First-principles data

1. underdense amorphous InGaZnO<sub>4</sub> of density 4.75 g/cm³, In atom (neighbours O at 2.04, 2.06, 2.10 and 2.10 Å; nearest metal Zn at 3.03 Å; 4.46 Å from the defect) at an O vacancy (charge +1; the missing O was bonded to 2 In and 1 Ga; nearest metals In at 1.6 Å, Ga at 1.9 Å, Zn at 2.5 Å, In at 2.8 Å and Ga at 3.0 Å): LAK on r2SCAN geometries (remark: a learned potential made the glass; this form is never the stable one in HSE06) s-channel spin population in the atom's projector augmented-wave sphere 0.003 electrons, on-site p spin magnetisation within the PAW radius 0.004 electrons, d contribution to the atomic spin moment inside the PAW sphere 0.001 electrons